{"formula": "(101) surface of α-cristobalite SiO2 with 4.9 Q³ silanols/nm²", "case": "band of the O-H stretch of weakly hydrogen-bonded OH bonded to Si (the higher in wavenumber of 2 such; one mode per cell) at the reacting site after the step O-MoOCl3* + NH3 → O-MoOCl2(NH2)* + HCl (earlier: MoOCl4 binds at O-H and loses Cl as HCl), supercell cross-section 1.6 nm²", "xc": "r²SCAN+rVV10", "remark": "such values missed their lab check in r2SCAN+rVV10; the product may have lower forms; rough for a hydrogen-bonded group", "anharmonic wavenumber estimated from a Morse potential [cm^-1]": 3594}
{"formula": "hydroxylated bixbyite In2O3(111) substrate with 3.4 × 10¹⁴ bridging OH groups/cm²", "case": "N atom (in C8H25HfN4; bonded to H, 2 C and Hf; donating an H bond to O) of reacted Hf(NMe2)4 (turned into C8H25HfN4 (with H from the slab, on In and O)), at a coverage of 0.56/nm²", "xc": "HSE06 ΔSCF on r²SCAN+rVV10 geometries", "remark": "its lab check passed, but had no case like this; other products may be lower", "E_B(N 1s) (adsorbate-free surface E_vac = 0, calibrated to one experimental line) [eV]": 403.56}
{"formula": "the reaction Ni(EtCp)* → Ni* + (EtCp)* on Ni/Si-terminated NiSi(010) (axes b < a < c)", "xc": "optB88-vdW//rev-vdW-DF2", "remark": "the same calculation in rev-vdW-DF2 missed its lab check", "forward barrier E_a,fwd, referenced to the adsorbed reactant [eV]": 0.72}
{"formula": "m-phase HfO2(001) on an amorphous SiO2 layer", "case": "O atom (bonded to 4 Hf at 2.07 to 2.35 Å; 2.6 Å from the defect's centre; 2.4 Å into the monoclinic HfO2 from the interface) at an O vacancy (charge +2; 3.5 Å into the monoclinic HfO2 from the interface) in a stack", "xc": "HSE06 ΔSCF", "remark": "atoms' shifts narrowly missed their lab check; one small model of the interface; atoms move off their sites; the defect has rebonded away from its first site", "change in the same atom's O 1s binding energy on introducing the defect [eV]": 0.74}
{"formula": "adsorbate-free MgO(100)", "case": "reaction Mg(SCH3)2* + 2 H* (on O) → Mg vacancy holding 2 H + Mg(SCH3)2(g) at a top Mg atom (originally bonded to 5 O), 1.41 nm^2 surface supercell", "xc": "RPBE//r²SCAN+rVV10", "remark": "not checked against measurements; a state may be metastable", "desorption energy (E_des) of the etch product [eV]": 1.97}
{"formula": "hexagonal Al1 C1 Ta2", "sg": "P63/mmc, hexagonal", "case": "Cd_Ta defect", "xc": "DFT-r2SCAN", "remark": "not checked against measurements", "solution energy of Cd relative to bulk Cd and bulk Ta [eV]": 3.36}
{"formula": "non-crystalline In–Ga–Zn oxide with [In]:[Ga]:[Zn] = 2:3:1", "case": "O atom (bonded to 1 In and 2 Ga; to 3 Ga without the defect; 3.59 Å from the defect) at interstitial H (charge -1; as H on metal; nearest metals Ga at 1.5 Å, Ga at 2.4 Å, Ga at 2.8 Å, Ga at 3.1 Å and Ga at 3.3 Å)", "xc": "LAK on r²SCAN geometries", "remark": "such values missed their lab check; a learned potential made the glass; usually not the lowest form at this charge; includes a lasting rearrangement of the glass", "¹⁷O NMR quadrupolar coupling parameter C_Q [MHz]": 5.76}
{"formula": "a-Al2O3/a-InGaZn4O7 stack", "case": "O atom (bonded to 1 H at 0.97 Å and 3 Al at 1.98 to 2.10 Å; bonded to the added H; 1.7 Å into the amorphous Al2O3 from the interface) at an O vacancy with added 2 H (charge +4; 0.1 Å into the amorphous InGaZn4O7 from the interface) in a stack", "xc": "r²SCAN ΔSCF on HSE06 geometries", "remark": "atoms' shifts narrowly missed their lab check; one small model of the interface; includes a wider rearrangement of the stack; the passivant doesn't stay bonded at the defect", "core-level shift (CLS) of O 1s from its mean binding energy inside the pristine (defect-free) amorphous Al2O3 [eV]": 2.82}
{"formula": "substrate-free Hf0.5Zr0.5O2 film 6 cation layers thick, cut parallel to the (-111) plane of the monoclinic P21/c crystal", "case": "Hf and Zr in alternate planes, bare, doped with 1 N for O and 1 F for O per 44 Å² cell, dopants in the outermost cation layer", "xc": "PBEsol on r²SCAN+rVV10 geometries", "remark": "not checked against measurements", "energy of solution of N from HF and NH3, releasing H2O [eV per N]": 0.882, "change in the vacuum level difference across the slab relative to the undoped slab (surface closer to the dopants minus surface farther away) [eV]": -0.34}
{"formula": "reaction H2* → 2 H* on Si-terminated MnP-type RhSi(011) (axes b < a < c) precovered with 15.2 H per nm²", "case": "cell cross-section 1.58 nm^2", "xc": "rev-vdW-DF2", "remark": "this method missed its lab check on clean surfaces' barriers; any barrier to entering the layer is left out", "saddle-point energy with respect to the gaseous reactant [eV]": 0.26}
{"formula": "splitting of surface-bound N2H4 into surface-bound NH2NH and H on the iridium (211) surface already carrying 1.6 ethylcyclopentadienyl ligands per square nanometer", "case": "cell cross-section 1.82 nm^2", "xc": "rev-vdW-DF2", "breaking N-H bond distance at the TS [Å]": 1.47, "TS imaginary mode frequency with a frozen slab (absolute value) [cm^-1]": 1030, "transition-state net Bader charge of the adsorbate [e]": 0.02, "zero-point energy contribution to the forward activation barrier [eV]": -0.22}
{"formula": "Ti(C6H6)2 surface species on C54-TiSi2(131) with Si and Ti in the outermost layer (axis lengths a < b < c)", "xc": "detailed balance with unit sticking on optB88-vdW//rev-vdW-DF2", "remark": "the same calculation in rev-vdW-DF2 missed its lab check on binding energies", "base-10 logarithm of the desorption rate constant in s⁻¹ at 200 °C": 1.6, "base-10 logarithm of the desorption rate constant in s⁻¹ at 300 °C": 4.1, "base-10 logarithm of the desorption rate constant in s⁻¹ at 400 °C": 5.9}
{"formula": "indium gallium oxide (amorphous, 2 In per 1 Ga)", "case": "In atom (with a share of the trapped electrons; neighbours O at 2.18, 2.22, 2.37, 2.38 and 2.52 Å; nearest metal Ga at 2.72 Å; 3.42 Å from the defect) at an O vacancy holding one H (charge -1; as H on metal; the missing O was bonded to 2 In and 1 Ga; nearest metals Ga at 1.9 Å, In at 2.1 Å, In at 2.3 Å, In at 3.2 Å and Ga at 3.3 Å)", "xc": "LAK ΔSCF on r²SCAN geometries", "remark": "not checked against measurements; a learned potential made the glass; metals trap two of the electrons, and in HSE06 such forms are almost never as stable as charge +1; without the cell's charged background, about 0.2 eV higher per unit of positive charge", "XPS chemical shift ΔE_b of the In 3d level relative to its mean in the defect-free film [eV]": -0.22}
{"formula": "clean amorphous InGaZnO4 surface", "case": "etch step *GaF + HF(g) → *GaF-F + H (on 1 O), where F is shared with In (HF splitting its H-F bond; once the site has reacted with 1 HF), at a site with one Ga that starts bonded to O at 1.87, O at 1.89, O at 1.90, O at 1.94 and F at 2.20 Å, 1.16 nm² cell", "xc": "RPBE//r²SCAN+rVV10", "remark": "not checked against measurements; one patch of a glass that a learned potential made; the product is barely a minimum; the reference surface relaxed to a lower form", "energy change on forming the product from the separated reactants [eV]": -0.47}
{"formula": "clean amorphous Al2O3 surface", "case": "C atom (in CH3; bonded to 3 H, and to Al of the surface) of reacted InMe3 (split into C2H6In (on O) and CH3 (on Al)), at a coverage of 0.90/nm²", "xc": "HSE06 ΔSCF on r²SCAN+rVV10 geometries", "remark": "its lab check passed, but had no case like this; one small patch, and a learned potential made the glass; other products may be lower", "E_B(C 1s) (adsorbate-free surface E_vac = 0, calibrated to one experimental line) [eV]": 289.08}
{"formula": "VO(C2H5NO2)(OH)2(H2O)2+ + C2H5NO2 = VO2(C2H5NO2)2(H2O)+ + 2 H2O (in water)", "case": "ligand, in any protonation state: glycinate", "xc": "PBE0-D3(BJ)/SMD//B3LYP-D4 with no outer waters", "remark": "not checked against measurements, and ωB97M-V/SMD's mean absolute error on binding constants is 9.3 log units", "base-10 logarithm of the equilibrium constant at 25 °C": 6.0}
{"formula": "Al_Si at the coherent C54-TiSi2(001)/O-terminated SiO2(0001) (α-quartz) interface", "case": "lowest-energy site, 1 solute per 0.59 nm², 1:1 surface-cell match, 0.1° rotation, SiO2 strained -2.9% and -3.4%, a < b < c setting", "xc": "DFT-r2SCAN", "remark": "an idealized interface, with no sites tried inside the SiO2", "minimum Al-O distance from the solute [Å]": 1.77, "net atomic charge of the Al solute (Bader) [e]": 2.44, "Hirshfeld-partitioned magnetic moment of solute Al [Bohr magnetons]": 0.00, "Voronoi volume V_V of solute Al [Å^3]": 11.2}
{"formula": "Si0.5Ge0.5(100)-(2×1) with its dimer atoms each bearing one F", "case": "etch step (*Ge)(*Si)(*SiF)GeF + F(g) → (*Ge)(*Si)GeF2 + *SiF• (F• breaking the Ge-Si dimer bond, from the Ge side), at a site where one Ge atom starts bonded to F at 1.74, Si at 2.40, Si at 2.47, Ge at 2.44 Å, 1.22 nm² cell", "xc": "HSE06-D3(BJ)//r²SCAN+rVV10 with a ωB97M-V cluster correction", "remark": "r2SCAN+rVV10 missed its lab check on barriers; a barrierless path may exist; a lower path may exist; any barrier to the etchant's arrival is left out; its electronic state is in doubt; one random arrangement of the alloy; semilocal DFT tends to lower or remove radicals' barriers; the saddle covers only a later part of the step; the saddle covers only part of the step", "reverse barrier [eV]": 0.63}
{"formula": "a bilayer of WSSe (S-W-Se from the bottom) on WSSe (Se-W-S from the bottom) in AbA BcB stacking", "case": "under a vertical pressure of 1 GPa, sites lettered from the bottom, anions in capitals", "xc": "rev-vdW-DF2", "remark": "not checked against measurements", "calculated energy gap [eV]": 1.01}
{"formula": "clean Pt(111)", "case": "reaction Pt(MeCp)Me3 → Pt(MeCp)Me2* + Me* (dissociative adsorption), periodic surface cell, 1.07 nm²", "xc": "r²SCAN+rVV10", "remark": "not checked against measurements; its electronic state is in doubt", "E(product) − E(separated reactants) [eV]": -2.65}
{"formula": "Mo(110) surface with a 1/2 ML (2×1) oxygen overlayer in threefold sites", "case": "Cl atom (bonded to W, and to 2 Mo of the surface) of intact adsorbed WCl5, at a coverage of 0.89/nm²", "xc": "r²SCAN ΔSCF on r²SCAN+rVV10 geometries", "remark": "its lab check passed, but had no case like this; partly dissociated, with a bond stretched by over 18%; at best metastable, as a reacted form is lower; may include a change of magnetic state", "binding energy of the Cl 2p3/2 photoemission line (zero at the Fermi level, calibrated using one measured line) [eV]": 198.67}
{"formula": "interstitial Ag in a-SiN:H with 20 at.% H", "case": "average of the lowest-energy sites of the cells", "xc": "PBEsol on r²SCAN geometries", "remark": "not checked against measurements; the glass is a bond-switching model; the guest binds to a flaw of the glass in some cells", "charge-state transition level (+1/−1) referenced to the VBM [eV]": 2.00}
{"formula": "a-GeSe", "case": "reaction Ge-Se + HCl → Ge-Cl + H-Se of one molecule with one Ge-Se bond, for a representative 2.43 Å Ge–Se bond, attacked Ge coordinated by 2 Se and 1 Ge, leaving Se by 2 Ge, Ge–Se–Ge angle 104°", "xc": "r²SCAN on r²SCAN+rVV10 geometries", "remark": "not checked against measurements; a learned potential made the glass", "pre-reaction complex (PRC) formation energy from the free gas molecule and the empty glass host [eV]": 0.57}
{"formula": "a single Cu adatom on Au(111) under 3% of biaxial tension", "xc": "transition-state theory on RPBE with r²SCAN+rVV10's prefactor", "remark": "not checked against measurements", "single-path hopping rate in the most favorable direction at 25 °C [s⁻¹]": 1.5e+11}
{"formula": "gallium zinc oxide (amorphous, 2 Ga per 1 Zn)", "case": "O atom (bonded to 3 Ga; 2.97 Å from the defect) at an O vacancy holding one H (charge -1; as H on metal; the missing O was bonded to 2 Ga and 1 Zn; nearest metals Ga at 1.8 Å, Ga at 1.9 Å, Ga at 3.1 Å, Ga at 3.1 Å and Zn at 3.3 Å)", "xc": "DFT-r2SCAN", "remark": "such values missed their lab check; a learned potential made the glass; metals trap two of the electrons", "¹⁷O NMR quadrupolar coupling parameter C_Q [MHz]": -4.23, "EFG asymmetry parameter η": 0.72}
{"formula": "InMe3 adsorbed on zinc-blende ZnS(110), with one H2S for each top Zn, a third of them split into SH and H", "case": "coverage 0.82 per nm², intact", "xc": "r²SCAN+rVV10", "Bader charge on the adsorbate (net, positive for electron loss) [e]": -0.08, "vacuum energy level shift on adsorption [eV]": 0.29}
{"formula": "N2 adsorbed on hydroxylated β-Ga2O3(010), with 5.8 terminal OH and 5.8 bridging OH per nm²", "case": "coverage 0.73 per nm², intact", "xc": "r²SCAN+rVV10", "Bader charge on the adsorbate (net, positive for electron loss) [e]": -0.01, "vacuum energy level shift on adsorption [eV]": -0.02}
{"formula": "Ga1 N1", "case": "Zn_Ga–Zn_Ga, charge -1, spin 1/2, about Cs symmetry, nucleus: Zn with 4 N at 1.99 to 2.06 Å, part of the defect, 2.06 Å from the atom with the most spin, mean of 2 alike", "xc": "PBEsol on HSE06 geometries", "⁶⁷Zn quadrupolar coupling constant C_Q [MHz]": 18.1, "spin density integrated over the atom's Voronoi cell [electrons]": 0.042}
{"formula": "reaction Zr(CH3)2Cp2* → Zr(CH2)(CH3)Cp2* + H* on Al-terminated D023-ZrAl3(110)", "xc": "RPBE//rev-vdW-DF2", "remark": "this method puts whole depositions too far uphill", "Δ_rE for separately adsorbed species [eV]": -0.45}
{"formula": "FE PbZr0.5Ti0.5O3 (tetragonal, P4mm, (001) orientation) between the Co-terminated faces of two CoAl(001) electrodes shorted together", "case": "16 cation planes thick, ending in (Zr,Ti)O2 below and PbO above, ordered alloy, CsCl-type CoAl strained to fit the film, abrupt single-domain model, polarized away from the top interface", "xc": "r²SCAN+rVV10", "remark": "not checked against measurements; a band edge is near the Fermi level in r2SCAN+rVV10, so carriers may spill into the film", "out-of-plane polarisation P_⊥ (film-centre structure, zero field) [μC cm⁻²]": 74.1}
{"formula": "cubic Co1 Fe1", "sg": "Pm-3m, cubic", "case": "shear plane (112), shear direction [-1-11], remaining stresses zero", "xc": "DFT-r2SCAN", "remark": "the same calculation in PBEsol missed its lab check", "ideal shear strength (first maximum of the true stress) [GPa]": 12.3}
{"formula": "anatase TiO2", "sg": "I41/amd", "case": "Mg on Ti's site, net spin 1 μB at charge +1 and 0 μB at charge 0", "xc": "HISS", "remark": "the same atoms are lower as another defect; the host also self-traps holes; such barriers missed their lab check, and real ones can be far lower", "classical thermal barrier for hole capture from the 1D configuration-coordinate model, starting charge state 0 [eV]": 0.01, "Marcus barrier for hole capture in charge state 0 [eV]": 0.01}